Calculated properties

formula, system, method, remark, result
Co deposition on an Co(0001) substrate by thermal ALD with sequential exposures to Co(CO)3(NO) and then CH3OH, "doses: 10 Pa for 2 s then 100 Pa for 10 s, with 5 s purges", a mean-field microkinetic model on optB88-vdW//rev-vdW-DF2 (worse than guessing on published processes), "this model missed its lab check; the model has no sink for the precursor's carbon, so any that stays limits growth; unlimited, CVD-like growth from an endless supply of gas, with solid CoN (which is unstable to its elements at 300 °C, and so stands for an impure film) favoured; the precursor alone deposits more if its residues can form a compound", net Co growth per cycle (300 °C) 27 atoms/nm²; net Co growth per cycle (400 °C) 1100 atoms/nm²
AlN(0001) with 0.75 ML NH2 and 0.25 ML NH3 on top Al sites, "one impact of a neutral 50 eV Ar atom, incident along the normal, on a line that passes 0.88 Å from H 0.5 Å above the top and 0.77 Å from H 0.3 Å above the top, slab at 0 K", r2SCAN+rVV10 on r2SCAN geometries, "not checked against measurements; a longer run might end differently; one trajectory, not a mean", "lasting energy change (of the relaxed slab and whatever left it, at rest, over the untouched slab and the free projectile) 7.51 eV"
"vacancy-compensated, anion-doped Pca2₁ ZrO2 with N on 3.12% of anion sites and 1.56% of O sites empty", "(001) film, in-plane strain +2% (biaxial), Zr32O61N2 cell, uniform P → −P path via the tetragonal structure", PBEsol, not checked against measurements; the tetragonal structure is distorted, "energy of the reversed state relative to the start, with the dopants left in place 8.9 meV per formula unit; spontaneous polarization (half the charge switched along c) 43.0 μC/cm²"
the product complex of the gas-phase ligand exchange HfH3(CH3O) + SiH4 → HfH4 + SiH3OCH3, singlet, PW6B95-D3(BJ)//ωB97X-D3(BJ), not checked against measurements, enthalpy at 298 K relative to the separated reactants 59.4 kJ/mol